Task: estimate the ωB97X-D3(BJ) result for the gas-phase ligand-exchange reaction VOCl3 + BH3 → VH(O)Cl2 + BH2Cl.
Answer: V-H distance (new bond in the first product) 1.59 Å, V-H Mayer bond order (new bond in the first product) 0.93 and Hirshfeld charge on the V in the first product 0.46 e

Task: estimate the ωB97X-D3(BJ) result for gaseous VH2 (name: vanadium dihydride).
Answer: V-H distance (center to ligand) 1.718 Å and H-V-H angle 124 degrees